DD-PBE0 on HSE06 geometries run on baddeleyite-type HfO2, Zr–Zr defect pair (Zr_Hf–Zr_Hf), charge -1, spin 1/2, about C1 symmetry, nucleus: Zr with 7 O at 2.10 to 2.27 Å, part of the defect, 3.29 Å from the atom with the most spin finished: local spin population from Voronoi analysis = 0.236 electrons
PBEsol on HSE06 geometries run on 3C-SiC in F-43m, Mg on Si's site, 3C polytype, charge 0, spin 1, about C3v symmetry, nucleus: Si with 4 C at 1.86 to 1.89 Å, 1.86 Å from the atom with the most spin, mean of 6 alike finished: local spin population from Voronoi analysis = 0.010 electrons
HSE run on ordered Hf0.5Zr0.5O2 in No. 7, Mg–Ta defect pair (Mg_Hf–Ta_Hf), polar orthorhombic phase, Hf and Zr in alternate (001) planes, charge -2, spin 1/2, about C1 symmetry, nucleus: Zr with 7 O at 2.04 to 2.27 Å, 3.41 Å from the atom with the most spin finished: local spin population from Voronoi analysis = 0.011 electrons, PAW-sphere s spin population of the atom = 0.003 electrons, integrated d spin density inside the atomic PAW sphere = 0.008 electrons